First-principles data

1. HfO2 (010) (Pbca) on cubic ZrN (100): r2SCAN+rVV10 (remark: this method missed its lab check) film's through-thickness static dielectric constant κ 22.6
2. monoclinic HfZrO4 (001) on δ-NbN (100): r2SCAN+rVV10 (remark: this method missed its lab check) film's through-thickness static dielectric constant κ 19.9
3. tetragonal ZrO2 (001) on cubic ZrN (100): r2SCAN+rVV10 (remark: carriers leaked into the film; this method missed its lab check) film's through-thickness static dielectric constant κ 18.6
4. P41212 TeO2(100) on Fm-3m Ni(100): r2SCAN+rVV10 (remark: this method missed its lab check) film's through-thickness static dielectric constant κ 21.2
5. rhombohedral Al2O3 (0001) on cubic Ir (111): r2SCAN+rVV10 (remark: this method missed its lab check) film's through-thickness static dielectric constant κ 11.3
6. monoclinic Al2O3 (100) on rutile RuO2 (101): r2SCAN+rVV10 (remark: this method missed its lab check) film's through-thickness static dielectric constant κ 8.12
7. P-3m1 La2O3(0001) on Im-3m Ta(111): r2SCAN+rVV10 (remark: this method missed its lab check) film's through-thickness static dielectric constant κ 25.1
8. P4/nmm LaOF(001) on Fm-3m Ag(100): r2SCAN+rVV10 (remark: this method missed its lab check) film's through-thickness static dielectric constant κ 10.7
9. Pnma LaYO3(100) on Fm-3m Au(110): r2SCAN+rVV10 (remark: this method missed its lab check) film's through-thickness static dielectric constant κ 27.2
10. cubic ZrO2 (110) on bcc Mo (110): r2SCAN+rVV10 (remark: it rests on a soft mode; this method missed its lab check) film's through-thickness static dielectric constant κ 38.1
11. monoclinic ScAl3N4 (010) on hexagonal WC (11-20): r2SCAN+rVV10 (remark: this method missed its lab check) film's through-thickness static dielectric constant κ 9.18
12. Pnma SrZrO3(001) on Fm-3m Ni(110): r2SCAN+rVV10 (remark: it rests on a soft mode; this method missed its lab check) film's through-thickness static dielectric constant κ 31.7